DFT results

formula, method, remark, ΔE_diss(0 K) [eV]
Br⁻ + PbBr₂ dissociation channel of isolated PbBr₃⁻, ωB97M-V//ωB97X-D3(BJ), not checked against measurements, 2.13